With hybrid DFT (HSE06), we obtain for Sc_Ga in GaN (charge-neutral) (remark: from a small supercell, whose images affect the defect strongly) an on-site force constant of Sc (softest direction) of 18.4 eV/Å², an on-site force constant of Sc (intermediate direction) of 21.8 eV/Å² and an on-site force constant of Sc (stiffest direction) of 21.8 eV/Å².

With hybrid DFT (HSE06), we obtain for Sc_In in InP (charge-neutral) an on-site force constant of Sc (in any direction) of 9.8 eV/Å².